According to DFT-PBEsol, HfLaNaO4 (space group #129) has a volume of 14.7 Å³/atom.
At the r²SCAN+SOC level, Al6Ga3ZrHf2 (space group #69) (-0.8% equibiaxial strain in (001)) shows a volume of 16.9 Å³/atom.